formula	symmetry	functional	remark	result
MgZrGa2	P4/mmm	DFT (r2SCAN)	the crystal is unstable	energy given off on taking up solid Mg 0.13 eV per Mg atom
UZnAs2	P4/nmm	DFT (r2SCAN)	the crystal is unstable	energy given off on taking up solid Mg 2.45 eV per Mg atom
Sc3InO	Pm-3m	DFT (r2SCAN)	-	energy given off on taking up solid Mg 0.00 eV per Mg atom; mass that the first step takes up as Mg 0.0 %
ThCuAs2	P4/nmm	DFT (r2SCAN)	the crystal is unstable	energy given off on taking up solid Mg 1.50 eV per Mg atom